DD-RSH-CAM run on Ca2YSbO6 [Fm-3m] finished: calculated bandgap energy = 6.29 eV
v2-sregTM run on Ni2AgCuSn4 [P-3m1] finished: electronic density of states near the Fermi level (within about 0.2 eV) = 0.408 states/eV per atom
DFT (r2SCAN) run on Si3CO8 [C2] (remark: doubtful) finished: hole effective mass (harmonic mean over directions) = 5.405 m_e
DFT (r2SCAN) run on Zr2Ti2MoC4 [Cm] finished: calculated bandgap energy = 0.00 eV
DFT (LDA) run on Hf2Sn [I4/mmm] finished: average Fermi velocity = 3.353 10⁵ m/s
PET-OMat-S (machine-learned potential) run on Ta2MoO8 [Cmm2], P = 15 GPa finished: mean atomic volume = 13.2 A^3/atom
BEEF-vdW run on B-tantala [C2/c] (remark: doubtful) finished: CBM effective mass = 2.10 m_e
non-SCC DFTB+LJ (tight binding) run on C27H22N2O [P-1] finished: calculated bandgap energy = 2.44 eV
DFT (r2SCAN) run on In2CN2O2 [P63/mmc] finished: enthalpy of formation = -0.87 eV/atom
hybrid DFT (HSE06) run on Mn3Sn2 [Pnma], biaxial ε∥ = -2.25%, (001) plane finished: calculated bandgap energy = 0.00 eV
PET-MAD-S 1.6 (machine-learned potential) run on CaYZn2Ga4 [Amm2] finished: enthalpy of formation = -0.50 eV/atom
SevenNet-l3i5 (machine-learned potential) run on SrMgPt4Sn2 [R-3m] (remark: without LO-TO splitting) finished: highest optical phonon frequency at Γ = 287 cm^-1
DFT (r2SCAN) run on Li2AgF3 [P-3m1], P = 1.5 GPa finished: median optical transition energy E_med = 9.968 eV
GW (G0W0@r2SCAN) run on ε-bismuth(III) oxide [Pccn], +1% axial strain in the [100] direction finished: photon energy at which the absorption coefficient reaches 10 μm⁻¹ = 4.130 eV, R(589 nm) = 15.72 %, optical constant n at 589 nm = 2.314, extinction coefficient k at 589 nm = 0.000, optical constant n at 193 nm = 2.461, extinction coefficient k at 193 nm = 1.535 [measured: unstrained Bi2O3 (cubic): refractive index 2.42 (at 589 nm)]
hybrid DFT (HSE06) run on Hf2MnIr2NiAl2 [P-4m2] finished: calculated bandgap energy = 0.00 eV
DFT-PBEsol run on c-boron arsenide finished: CBM effective mass = 0.29 m_e